First-principles data

Compound  Symmetry  System  Method  Remark  Result
Al1 As6 Ga3 In2  C2  C2 site ordering, fraction of unlike pairs = 36%  PET-OMat-S (machine-learned potential)  -  volume 25.6 Å³/atom
Al5 As3 P1 Sb1  Imm2  Imm2 site ordering, fraction of unlike pairs = 40%  PBEsol  -  energy relative to the Imm2 order with 20% unlike pairs -1.039 meV/atom
B1 Co6 Hf2  Fm-3m  +1.5% (001) biaxial strain, out-of-plane dimension fixed  SCAN  -  calculated band gap 0.00 eV
Sn2 Y1  P6/mmm  -  PBEsol  without LO-TO splitting  top optical phonon 118 cm-1